First-principles data

Fe3Ni7 (C2/m); PBEsol; ΔE_f: -0.06 eV/atom